First-principles data

DFT-LDA run on hexagonal chromium dinitride (space group P-6m2) finished: volume = 7.5 Å³ per atom
vdW-DF2 run on monoclinic PtSn2NbTe8 (space group P2/m) finished: N(E) within ~0.4 eV of EF = 0.588 states/eV per atom
GGA-PBEsol run on MnH2 (space group I4/mmm), at 5 GPa (remark: not the ground state; doubtful) finished: magnetocrystalline anisotropy energy E_MCA (positive favors an easy axis) = -0.194 meV/atom, volumetric magnetocrystalline anisotropy Kmc (positive for easy axis, negative for easy plane) = -5.690 MJ/m³
HSE06+D3(BJ) run on C3H5AuFAs (space group P21/m) (remark: doubtful: it includes the strain energy of another functional's geometry) finished: ΔEf = 0.10 eV atom⁻¹
r²SCAN run on Hf4Zr4Mo3WIr4 (space group P-43m) finished: a-axis length = 6.566 angstrom, crystal density = 13.61 g/cm^3, average nearest-neighbour interatomic distance = 2.840 angstrom, shortest Mo–neighbor distance in the first coordination shell = 2.841 angstrom, longest Mo bond length in the first coordination shell = 2.842 angstrom
PET-MAD-S 1.6 (machine-learned potential) run on HfSn4Se10 (space group P-3m1) (remark: doubtful: it includes the strain energy of another functional's geometry) finished: ΔEf = -0.63 eV atom⁻¹
GGA-PBEsol run on monoclinic Mo2VZrN4 (space group P2/m), P2/m order with 22% unlike pairs finished: N(E) within ~0.4 eV of EF = 0.394 states/eV per atom, E − E(P2/m order, 44% unlike pairs) = 9.124 meV/atom
r²SCAN run on orthorhombic Al8AgNi6Rh (space group Cmmm) (remark: doubtful: it includes the strain energy of another functional's geometry) finished: ΔEf = -0.65 eV atom⁻¹
r²SCAN+rVV10 run on monoclinic SnMnS4 (space group P2/m), spins alternating (010) planes finished: total magnetic moment per atom = 0.00 μB/atom
GGA-PBEsol run on monoclinic Hg5SnS3TeSe2 (space group Cm) finished: N(E) within ~0.4 eV of EF = 0.218 states/eV per atom
GGA-PBEsol run on trigonal Ga2Ni2LaMg (space group P-3m1) finished: N(E) within ~0.2 eV of EF = 0.628 states/eV per atom
GGA-PBEsol run on tetragonal CoErC (space group P42/mmc) finished: total magnetic moment per atom = 1.06 μB/atom
GGA-PBEsol run on tetragonal V4Ta3 (space group I4/mmm) (remark: without LO-TO splitting) finished: highest Γ-point phonon frequency = 240 cm-1
GGA-PBEsol run on tetragonal Ga2BeTe4 (space group I-4) finished: electron band mass = 0.31 m0
r²SCAN run on rhombohedral UNaO4 (space group R-3m) finished: ΔEf = -2.60 eV atom⁻¹
GGA-PBEsol run on cubic Bi2Ca6O (space group Fm-3m) finished: K0 = 37 GPa